| Crystal | Case | Theory | Remark | log10[k(400 °C)/s⁻¹] | log10[k(600 °C)/s⁻¹] | log10[k(800 °C)/s⁻¹] | log10[k(1000 °C)/s⁻¹] |
|---|---|---|---|---|---|---|---|
| H-covered Si(001)-2×1, strained by −1.5% in its plane | reaction H* + H* → H2(g) (recombinative desorption) at the two atoms of one dimer (Si-H and Si-H), 2.29 nm² cell | transition-state theory on r2SCAN+rVV10 | this method missed its lab check on barriers | -6.2 | -1.7 | 1.1 | 3.1 |